| compound | space group | system | functional | result | experiment |
|---|---|---|---|---|---|
| tetragonal ordered PbZr0.5Ti0.5O3 | P4mm | +1.5% uniaxial strain along [100] | PBE | V/N 14.1 Å³/atom | - |
| Be4TeO7 | F-43m | -1.5% biaxial strain in the (111) plane, other dimensions held | PBEsol | directionally averaged hole effective mass (harmonic mean) 1.417 m_e; E(ε) − E(0) 6.797 meV per atom; mean in-plane stress (negative in compression) -7.681 GPa | - |
| tetragonal FeGa3 intermetallic | P42/mnm | +2.4% biaxial strain in the (001) plane, other dimensions held | PET-OMat-S (machine-learned potential) | E(ε) − E(0) 14.33 meV per atom; mean in-plane stress (negative in compression) 5.656 GPa | - |
| trigonal lanthanum scandium oxide LaScO3 | P3m1 | - | PBEsol | formation enthalpy -3.42 eV per atom | - |
| bcc Fe | Im-3m | - | r2SCAN | C12 153.2 GPa; C44 103.0 GPa; highest spin moment of any atom 2.787 Bohr magnetons; polycrystalline Poisson's ratio ν (Hill average) 0.330; polycrystalline P-wave velocity 5.835 km/s; aggregate shear-wave velocity VS 2.941 km/s | C12 = 141 GPa (α, single crystal), C44 = 116 GPa (bcc, 250 K), ordered moment = 2.2 μB (for Fe, polarized neutron diffraction), Poisson's ratio = 0.293 (bcc), longitudinal speed of sound = 5.85 km/s (polycrystal, 293 K), transverse speed of sound = 3.2 km/s (isotropic average) |
| monoclinic ordered Ge0.8125Sn0.1875 | Cm | - | MACE-MPA-0 (machine-learned potential) | formation enthalpy 0.03 eV per atom | - |
| tetragonal lead titanium tin oxide Pb2TiSnO6 | P4/mmm | - | PBEsol | a-axis lattice constant 4.010 Å; c-axis lattice parameter 7.967 Å; density 8.774 g cm⁻³; average nearest-neighbour interatomic distance 2.131 Å; smallest first-neighbour distance of titanium 1.916 Å; maximum first-shell bond length around titanium 2.005 Å | - |
| TaNbC2 | P-3m1 | - | PBE | V/N 11.3 Å³/atom | - |